Computed values

[r²SCAN+rVV10] Si0.5Ge0.5(100)-(2×1):H with one H per dimer atom, Br atom (bonded to Ge of the surface) of reacted Br2 (split into Br (on Ge) and Br (on Si)), coverage = 0.82/nm2 (remark: one random arrangement of the alloy; other products may be lower): r(Br_ads–Ge_surf) = 2.34 Å, vertical offset Δz from the highest non-H atom of the pre-adsorption surface = 1.8 Å